Simulation summary

We ran r2SCAN+rVV10 on Co(0001) with adsorbed Mo(CO)6 and no other surface species or termination layer (coverage 1.19 per nm², intact) (remark: at best metastable, as a reacted form is lower in r2SCAN+rVV10) and found that its deformation energy of the surface is 0.40 eV, its deformation energy of the adsorbate is 3.10 eV, its interaction energy of the deformed adsorbate and surface is -5.97 eV and its nonlocal dispersion term of the adsorption energy is -0.99 eV.
When a defect pair of a carbon atom occupying an oxygen lattice site and a vacancy on the oxygen sublattice (C_O–V_O) in corundum (Al2O3) (charge +1, spin 1/2, about C1 symmetry, nucleus: O with 4 Al at 1.81 to 2.06 Å, 2.55 Å from the atom with the most spin) is calculated with r2SCAN on HSE06 geometries, the quadrupole coupling eQVzz/h of ¹⁷O is 2.30 MHz and the net spin on the atom (in its Voronoi cell) is 0.024 electrons.
We ran DFT-r2SCAN on an O atom (bonded to 1 Ga and 3 Zn; 3.93 Å from the defect) at an O vacancy holding two H (charge +2; as one H on metal and a hydroxyl; the missing O was bonded to 2 In and 2 Ga; nearest metals Ga at 1.8 Å, Ga at 2.2 Å, In at 2.4 Å, In at 2.5 Å and Zn at 3.5 Å) in a-In–Ga–Zn–O with cation ratio In:Ga:Zn = 4:2:3 (remark: not checked against measurements; a learned potential made the glass; without the cell's charged background, about 0.2 eV higher per unit of positive charge; with the core hole its sign may differ) and found that its initial-state O 1s binding-energy shift (relative to its element's mean in the defect-free film) is 0.29 eV and its initial-state O 1s binding-energy shift (relative to the same atom without the defect) is 0.17 eV.
We ran RPBE//r2SCAN+rVV10 on the etch step (*Ge)2(*GeF)SiF + H(g) → (*Ge)(*GeF)SiHF + *Ge• (H• breaking the Si-Ge back bond, from the Si side) on fluorine-passivated Si0.5Ge0.5(100)-2×1 surface with a single F bonded to every dimer atom (at a site with one Si that starts bonded to F at 1.59, Ge at 2.38, Ge at 2.38 and Ge at 2.46 Å, whose 2.38 Å bond breaks, 1.22 nm² cell) (remark: not checked against measurements; one random arrangement of the alloy) and found that its reaction energy (from the separated reactants to the product) is -1.25 eV and its reaction energy (from the separated reactants to the product, at the best site found) is -1.32 eV.
When Cl segregant at the Σ11 (113)[1-10] STGB in fcc Cu (one solute atom per 0.85 nm²) is calculated with RPBE (remark: the same calculation in r2SCAN missed its lab check), the segregation energy from a substitutional site in bulk Cu (negative if bound) (most stable site) is -0.42 eV.
We ran rev-vdW-DF2 on the dissociation step *CH3N(CH)CH → *CH3NCH + *CH on the (111) facet of Ir (remark: this method missed its lab check) and found that its activation barrier from the adsorbed reactant is 0.89 eV.
When a free-standing (011) slab of polar orthorhombic (Pca21) Hf0.5Zr0.5O2 with 8 cation layers (polar axis c, Hf and Zr in alternate planes, with 1 × (F⁻ added on the positive face and O replaced by F on the negative face) per 37 Å² cell) is calculated with HSE06 on r2SCAN+rVV10 geometries (remark: not checked against measurements; the k-mesh can miss a band edge), the electron affinity (from the bulk band edge, polarization's positive face) is 3.75 eV and the electron affinity (from the bulk band edge, polarization's negative face) is 1.55 eV.
When gaseous AsH2(SMe)⁻ (doublet, anion of: (methanethiolato)arsine) is calculated with ωB97X-D3(BJ), the zero-point energy is 1.412 eV, the lowest harmonic wavenumber is 58 cm-1 and the highest harmonic wavenumber is 3087 cm-1.